crystal & case & functional & remark & initial-state ΔBE(O 1s) vs. the O mean in the defect-free film [eV] & ΔE_B(O 1s, initial state) with respect to the same site in the defect-free cell [eV] \\
\hline
amorphous In-Ga-Zn oxide (In:Ga:Zn = 1:4:1) & O atom (bonded to 3 Ga; 3.66 Å from the defect) at an O vacancy (charge 0; the missing O was bonded to 2 Ga and 1 Zn; nearest metals Ga at 1.5 Å, Ga at 1.6 Å, Zn at 2.7 Å, Ga at 3.0 Å and Ga at 3.5 Å) & r2SCAN & not checked against measurements; a learned potential made the glass; with the core hole its sign may differ & -0.12 & 0.15 \\
amorphous In-Zn oxide (In:Zn = 5:1) & O atom (bonded to 3 In; 2.92 Å from the defect) at an O vacancy holding one H (charge +1; as H on metal; the missing O was bonded to 2 In and 2 Zn; nearest metals Zn at 1.9 Å, In at 2.2 Å, In at 2.3 Å, Zn at 2.7 Å and In at 3.8 Å) & r2SCAN & not checked against measurements; a learned potential made the glass; without the cell's charged background, about 0.2 eV higher per unit of positive charge; with the core hole its sign may differ & -0.32 & 0.17 \\
low-density a-InGaZnO4 (ρ = 5.24 g/cm³) & O atom (bonded to 2 Ga and 1 Zn; 2.86 Å from the defect) at an O vacancy with one H 2.4 Å away (charge -1; as H on metal; the missing O was bonded to 1 Ga and 2 Zn; the metals nearest to the vacant site are Zn at 1.5 Å, Ga at 1.6 Å, Zn at 1.6 Å, Zn at 3.5 Å and Ga at 3.6 Å) & r2SCAN & not checked against measurements; a learned potential made the glass; metals trap two of the electrons, and in HSE06 such forms are almost never as stable as charge +1; without the cell's charged background, about 0.2 eV higher per unit of positive charge; with the core hole its sign may differ & -0.64 & -0.09 \\
amorphous gallium-zinc oxide (1:1 Ga:Zn) & O atom (bonded to 1 Ga and 2 Zn; 3.36 Å from the defect) at an O vacancy holding one H (charge +1; as H on metal; the missing O was bonded to 2 Ga and 1 Zn; nearest metals Ga at 1.8 Å, Zn at 2.1 Å, Ga at 2.8 Å, Zn at 2.9 Å and Ga at 3.2 Å) & r2SCAN & not checked against measurements; a learned potential made the glass; without the cell's charged background, about 0.2 eV higher per unit of positive charge; with the core hole its sign may differ & -0.65 & 0.09 \\